| Crystal | Case | Method | Remark | Harmonic-oscillator adsorption free energy at 10 Pa, 200 °C [eV] | Harmonic-oscillator adsorption free energy at 10 Pa, 300 °C [eV] | Harmonic-oscillator adsorption free energy at 10 Pa, 400 °C [eV] |
|---|---|---|---|---|---|---|
| SiF2 adsorbed on Mo(321) | - | RPBE//rev-vdW-DF2 | the same calculation in rev-vdW-DF2 missed its lab check on binding energies | -1.10 | -0.84 | -0.59 |
| adsorbed CH3CH2CH3 on Rh(111) | - | rev-vdW-DF2 | this method missed its lab check on binding energies | 0.64 | 0.86 | 1.07 |
| Ru(tmm)(CO)3 adsorbed on Ru(10-15) | tmm: trimethylenemethane | rev-vdW-DF2 | this method missed its lab check on binding energies | -3.39 | -3.09 | -2.79 |
| adsorbed CH4 on Ir(111) | - | r2SCAN+rVV10//rev-vdW-DF2 | the same calculation in rev-vdW-DF2 missed its lab check on binding energies | 0.62 | 0.77 | 0.92 |
| SiBr2 adsorbed on C49 TiSi2(021) with Si termination (a < c < b setting) | - | rev-vdW-DF2 | this method missed its lab check on binding energies; some starts fell apart, so it may be short-lived | -0.83 | -0.57 | -0.30 |
| adsorbed CHCOH on Cu(111) | - | r2SCAN+rVV10//rev-vdW-DF2 | the same calculation in rev-vdW-DF2 missed its lab check on binding energies | -1.06 | -0.78 | -0.51 |
| CH3F on the Mo/Si-terminated (110) surface of tetragonal MoSi2 | - | optB88-vdW//rev-vdW-DF2 | the same calculation in rev-vdW-DF2 missed its lab check on binding energies | 0.61 | 0.82 | 1.02 |